Calculated properties

We ran PBEsol ΔSCF on r²SCAN+rVV10 geometries on a Sn atom (bonded to 4 O, and to 2 O of the surface) of intact adsorbed Sn(OMe)4 on α-cristobalite SiO2 (101) with silanol number αOH = 4.9 nm⁻² (single silanols) (coverage = 0.61/nm2) (remark: its lab check passed, but had no case like this; its calibration, in a metal, may not carry over) and found that its tin 3d5/2 ionisation energy referred to the adsorbate-free surface's vacuum level after calibration against a single measured line is 492.38 eV.